DFT results

Calculations on a full inhibitor layer of octylphosphonic acid (bound by OctPO3H2 → OctPO3H2*) on amorphous Al2O3 with 7.2 OH/nm² (1.11 nm² cell, 4.5 molecules per nm²) with r²SCAN+rVV10 (remark: one patch of a glass that a learned potential made; some protons have moved; the slab has a lower form) yield a diameter of the largest gap after removing the most weakly bound molecule of 1.6 angstrom, a van der Waals footprint of the molecules as a fraction of the surface area of 0.99, a diameter of the largest opening between the molecules of 0.8 angstrom and a mean height of the topmost atoms of the molecules above the surface of 12.2 angstrom.